Calculations on the reaction O-[C3H9Si]* + HfCp(OMe)3 → O-Hf(C5H5)(OMe)2* + [C3H9Si]OMe (HfCp(OMe)3 = (cyclopentadienyl)trimethoxohafnium) at a full inhibitor layer of (dimethylamino)trimethylsilane (bound by SiMe3(NMe2) + H* → SiC3H9* + C2H7N; 2.5 per nm²), less one molecule per cell, on amorphous HfO2 with 6.7 OH per nm² (1.19 nm² cell) with r2SCAN+rVV10 (remark: not checked against measurements; from a constrained structure, not a true saddle; one patch of a glass that a learned potential made) yield a transition-state energy (relative to the separated reactants) of -0.36 eV and an activation barrier (from the adsorbed state) of 1.27 eV.

Calculations on MoO2Cl2 adsorbed on a full inhibitor layer of phenylphosphonic acid (bound by PhPO3H2 + OH* → PC6H6O3* + H2O; 3.4 per nm²), less one molecule per cell, on amorphous SiO2 with 4.1 OH per nm² (1.45 nm² cell, gas at 10 Pa) with transition-state theory on r2SCAN+rVV10 (remark: not checked against measurements; one patch of a glass that a learned potential made; the slab has a lower form; with estimated vibrations) yield a log10 of the equilibrium fractional coverage by the intact molecule, ignoring reactions (400 °C) of -3.8.

Calculations on the reaction ZrCp(NMe2)3 → Zr(C5H5)(NMe2)2* + NMe2* (ZrCp(NMe2)3 = (cyclopentadienyl)tris(dimethylamido)zirconium) at a full inhibitor layer of butanethiol (bound by BuSH → C4H9S* + ½ H2; 5.6 per nm²) on bare TiN(100) (1.78 nm² cell, gas at 10 Pa) with transition-state theory on r2SCAN+rVV10 (remark: not checked against measurements; a surface atom is drawn up, over an unknown barrier; from a constrained structure, not a true saddle; its electronic state is in doubt; the inhibitors move aside, over an unknown barrier; the reference layer relaxed to a lower form; with estimated vibrations) yield a Arrhenius activation energy of the reaction from the adsorbed state (250 °C) of 5.86 eV, a log10 of the prefactor of the reaction from the adsorbed state in s⁻¹ (250 °C) of 8.1, a log10 of the rate constant of the reaction from the adsorbed state in s⁻¹ (250 °C) of -48.4 and a log10 of the reaction probability per collision (250 °C) of -63.2.

Calculations on the reaction [C5H14NSi]* + Cu(hfac)2 → hfac* + [C5H14NSi]Cu(hfac)* (Cu(hfac)2 = bis(hexafluoroacetylacetonato)copper) at a full inhibitor layer of (dimethylamino)trimethylsilane (bound by SiMe3(NMe2) → SiC5H14N* + ½ H2; 1.9 per nm²) on Ru(0001) (clean surface) (1.57 nm² supercell) with rev-vdW-DF2//r2SCAN+rVV10 (remark: not checked against measurements; from a constrained structure, not a true saddle) yield a transition-state energy (relative to the separated reactants) of -0.09 eV.

Calculations on the reaction HfCp2Cl2 → C10H9Cl2Hf* + H* (by C-H scission; HfCp2Cl2 = dichlorobis(cyclopentadienyl)hafnium) at a full inhibitor layer of butanethiol (bound by BuSH → C4H9S* + ½ H2; 6.1 per nm²), less one molecule per cell, on W(110) (clean surface) (1.48 nm² slab cell, gas phase at 10 Pa) with transition-state theory on rev-vdW-DF2//r2SCAN+rVV10 (remark: not checked against measurements; assumes that the H is carried off; the inhibitors move aside, over an unknown barrier; the reference layer relaxed to a lower form; with estimated vibrations) yield a log10 of the net rate per site in s⁻¹, ignoring competing reactions (150 °C) of -27.4, a log10 of the net rate per site in s⁻¹, ignoring competing reactions (250 °C) of -22.5 and a log10 of the net rate per site in s⁻¹, ignoring competing reactions (350 °C) of -19.2.

With optB88-vdW//r2SCAN+rVV10, we obtain for tricarbonyl(trimethylenemethane)ruthenium adsorbed on a full inhibitor layer of 1,2-ethanedithiol (bound by ethanedithiol + NH2* → C2H5S2* + NH3; 3.4 per nm²) on amorphous Si$_{3}$N$_{4}$ film surface with NH$_{2}$ and NH site densities of 4.3 and 4.3 nm⁻², respectively (1.16 nm² supercell) (remark: not checked against measurements; one patch of a glass that a learned potential made; the reference layer relaxed to a lower form; the slab has a lower form) a molecular adsorption energy (negative if bound) of -0.68 eV.

Calculations on the reaction Si(OH)(OtBu)3 → Si(OH)(OtBu)2* + OtBu* (Si(OH)(OtBu)3 = tris(tert-butoxy)(hydroxy)silane) at a full inhibitor layer of aniline (bound by aniline → C6H6N* + ½ H2; 2.6 per nm²) on Mo(110) (clean surface) (1.54 nm² slab cell, gas phase at 10 Pa) with transition-state theory on optB88-vdW//r2SCAN+rVV10 (remark: not checked against measurements; from a constrained structure, not a true saddle; the final products' energy is unknown; with estimated vibrations) yield a log10 of the net rate per site in s⁻¹, ignoring competing reactions (150 °C) of -48.5, a log10 of the net rate per site in s⁻¹, ignoring competing reactions (250 °C) of -40.0 and a log10 of the net rate per site in s⁻¹, ignoring competing reactions (350 °C) of -34.2.

Calculations on Si3H8 adsorbed on Si(100)-(2×1), with one Cl on each dimer atom (1.18 nm² cell) with rev-vdW-DF2//r2SCAN+rVV10 (remark: not checked against measurements) yield a molecular adsorption energy (negative if bound) of -0.32 eV.

With optB88-vdW//r2SCAN+rVV10, we obtain for the reaction Hf(NMe2)4 → C8H23HfN4* + H* (by C-H scission; Hf(NMe2)4 = tetrakis(dimethylamido)hafnium) at a full inhibitor layer of butanoic acid (bound by nPrCOOH → C4H7O2* + ½ H2; 6.1 per nm²), less one molecule per cell, on bare Cu(111) (1.48 nm² cell) (remark: not checked against measurements; an unconfirmed saddle; the inhibitors move aside, over an unknown barrier) a transition-state energy (relative to the separated reactants) of 1.56 eV and an activation barrier (from the adsorbed state) of 2.36 eV.

With optB88-vdW//r2SCAN+rVV10, we obtain for the reaction Ru(dmbd)(CO)2* + H2 → RuH(CO)2(dmbd·H)* on amorphous MoO3 with 4.1 OH per nm² (a model of molybdenum's native oxide), carrying the product of Ru(dmbd)(CO)3 → Ru(dmbd)(CO)2* + CO (1.46 nm² supercell) (remark: not checked against measurements; one patch of a glass that a learned potential made; the precursor's own reaction is doubtful) a reaction energy (from the separated reactants to the adsorbed products) of -0.35 eV.

With transition-state theory on rev-vdW-DF2//r2SCAN+rVV10, we obtain for the reaction Ru(EtCp)2 → Ru(EtCp)* + EtCp* (Ru(EtCp)2 = bis(ethylcyclopentadienyl)ruthenium) on bare Ta(110) (1.23 nm² cell, gas at 10 Pa) (remark: this method missed its lab check on sticking probabilities; a higher saddle may lie on the way; the adsorbed molecule has a nearly broken bond) a Arrhenius activation energy of the reaction from the adsorbed state (250 °C) of 0.75 eV and a log10 of the rate constant of the reaction from the adsorbed state in s⁻¹ (250 °C) of 6.7.

With transition-state theory on HSE06-D3(BJ)//r2SCAN+rVV10, we obtain for the reaction O-H* + Ru(EtCp)2 → O-Ru(EtCp)* + EtCpH (Ru(EtCp)2 = bis(ethylcyclopentadienyl)ruthenium) on OH-covered Cu$_{2}$O(100) (5.6 bridging OH per nm²), a model for native Cu oxide (1.43 nm² slab cell, gas phase at 10 Pa) (remark: r2SCAN+rVV10 missed its lab check on sticking probabilities) a log10 of the rate constant of the reaction from the adsorbed state in s⁻¹ (250 °C) of -10.4.

With optB88-vdW//r2SCAN+rVV10, we obtain for the reaction O-H* + Si(nPr)Cl3 → O-Si(nPr)Cl2* + HCl (Si(nPr)Cl3 = trichloro(propyl)silane) on a-Al$_{2}$O$_{3}$ with a surface OH coverage of 7.2 per nm² (1.11 nm² supercell) (remark: r2SCAN+rVV10 missed its lab check on barriers; a lower path may exist; an adduct forms first, over the path's highest saddle; one patch of a glass that a learned potential made; other bonds change too; the slab has a lower form) a transition-state energy (relative to the separated reactants, after an earlier step) of -0.78 eV.